DFT results

## Pb3STeSe (space group No. 12), biaxially strained by -2.4% in the (100) plane
DFT-HSE06 results
volume: 29.4 Å³ per atom

## TiSeS$_4$ (space group P2/m, no. 10), -1.2% biaxial strain parallel to (100)
HSE06+D3 results
volume: 20.0 Å³ per atom

## Sr3GeO5 (space group P-43m)
rigid-ion Morse (force field) results
volume: 17.4 Å³ per atom

## Li$_4$Ta$_3$NbO$_{12}$ (space group Im$\bar{3}$m, no. 229)
DFT-HSE06 results
volume: 12.1 Å³ per atom